one-shot HSE06 on r²SCAN+rVV10 orbitals and geometries predicts that an isolated slab with 8 metal-atom layers built from bulk P21/c ZrO2 in the (001) orientation (2 × (O → 2 F) per face per cell, cell area 27 Å²) (remark: not checked against measurements; the k-mesh can miss a band edge) has an ionisation energy (mean of both faces) of 10.14 eV, an electron affinity (mean of both faces) of 4.72 eV and a theoretical band gap (counting any surface states) of 5.4 eV.

one-shot HSE06 on r²SCAN+rVV10 orbitals and geometries gives a free-standing cubic (P-43m) HfO2(111) slab with 5 cation layers (at -6% biaxial strain, bare, held to its symmetry) (remark: this method missed its lab check; keeps its phase only while its symmetry is held; the k-mesh can miss a band edge) an ionisation energy (from the bulk band edge, polarization's positive face) of 8.36 eV and an ionisation energy (from the bulk band edge, polarization's negative face) of 8.67 eV.